Computed values

With r2SCAN, we obtain for Fe4Pt (I4/m, no. 87) a theoretical electronic band gap of 0.00 eV.

Calculations on GeSe5SnSr2 (Cmc21, no. 36) with r2SCAN+rVV10 yield an average partial charge on strontium by Bader partitioning of 1.52 e, an average partial charge on tin by Bader partitioning of 0.98 e, an average partial charge on germanium by Bader partitioning of 0.88 e and an average partial charge on selenium by Bader partitioning of -0.98 e.

With r2SCAN, we obtain for Ca2O9Rb2Si3 (Pc, no. 7) a rate of change of the band gap with pressure of 69.5 meV/GPa, a theoretical volume deformation potential of the band gap aV of -4.43 eV, a theoretical V(∂Eg^dir/∂V) of -4.38 eV and an incompressibility K of 63.6 GPa.

With r2SCAN, we obtain for Pd4Y2Zn5 (Fmmm, no. 69) a mean Bader atomic volume of yttrium of 16.4 Å³, a mean Bader atomic volume of palladium of 21.0 Å³ and a mean Bader atomic volume of zinc of 15.8 Å³.

Calculations on Pd5ScSe (P4/mmm, no. 123) with r2SCAN yield a bulk elastic modulus of 142 GPa.

Calculations on H12MoN4O4Pd (I41/amd, no. 141) with r2SCAN+rVV10 yield a bulk modulus divided by modulus of rigidity of 4.14, a P-wave velocity VP of 4.07 km s⁻¹, a transverse sound velocity of 1.74 km s⁻¹, an average speed of sound of 1.97 km s⁻¹, a ΘD of 276 K and a minimum lattice thermal conductivity of 0.93 W m⁻¹ K⁻¹.

Calculations on Zr2TiIr2 (Immm) with r2SCAN yield a color coordinate L* of 79, a CIELAB red-green coordinate a* of -3, a CIELAB yellow-blue coordinate b* of 2 and a C* (CIELAB color) of 3.

Calculations on CaInMgSn (Pmmm, no. 47) with r2SCAN yield an average partial charge on calcium by Bader partitioning of 1.27 e, an average partial charge on magnesium by Bader partitioning of 1.30 e, an average partial charge on indium by Bader partitioning of -1.07 e and an average partial charge on tin by Bader partitioning of -1.50 e.

With r2SCAN, we obtain for Na2InSbSe4 (P2/m) a r2SCAN gap without SOC of 0.63 eV.

Calculations on Br8In3K3Mg (R-3m, no. 166) with r2SCAN+rVV10 shifted to the HSE06 gap yield a long-wavelength refractive index of 1.88, an optical permittivity ε_opt of 3.52, a n(589 nm) of 1.95, a long-wavelength birefringence of 0.051, a 589 nm birefringence of 0.059 and a constringence of 16.

Calculations on (NH4)2AlB5O10·4H2O (C2221) with r2SCAN yield a main component Vzz of the EFG tensor at N of 0.30 ×10²¹ V/m², a η of the EFG at N of 0.95, an unsigned quadrupole coupling constant (QCC) of N of 0.146 MHz, a max. NQR freq. (N) of 0.145 MHz, a main component Vzz of the EFG tensor at Al of 0.86 ×10²¹ V/m² and a η of the EFG at Al of 0.97.

With r2SCAN+U, we obtain for MgCr2Sb2(PO4)4 (P-1) a main component Vzz of the EFG tensor at Mg of -2.40 ×10²¹ V/m², a η of the EFG at Mg of 0.37, an unsigned quadrupole coupling constant (QCC) of Mg of 11.5 MHz, a max. NQR freq. (Mg) of 3.38 MHz, a main component Vzz of the EFG tensor at Cr of -2.86 ×10²¹ V/m² and a η of the EFG at Cr of 0.94.

With r2SCAN, we obtain for Sr2RhPd3As4 (P-4m2) a width of the hyperbolic region of 0.00 eV and an average imaginary part of the interband relative permittivity (800–2500 nm) of 31.

With r2SCAN, we obtain for MnCo2Ni8 (C2/m) an elastic stiffness constant C11 of 362 GPa, an elastic stiffness constant C12 of 164 GPa, an elastic stiffness constant C13 of 96.7 GPa, an elastic stiffness constant C22 of 272 GPa, an elastic stiffness constant C23 of 171 GPa and an elastic stiffness constant C33 of 360 GPa.

Calculations on Au3ScZn2 (P-3m1, no. 164) with r2SCAN (remark: metallic, and in good metals electrons carry most of the heat) yield a bulk modulus divided by modulus of rigidity of 5.63, a P-wave velocity VP of 3.43 km s⁻¹, a transverse sound velocity of 1.30 km s⁻¹, an average speed of sound of 1.47 km s⁻¹, a ΘD of 171 K and a minimum lattice thermal conductivity of 0.51 W m⁻¹ K⁻¹.

Calculations on ordered In0.5Al0.5Se (Cm, no. 8) with r2SCAN + SOC yield a bandgap (r2SCAN, SOC included) of 0.93 eV.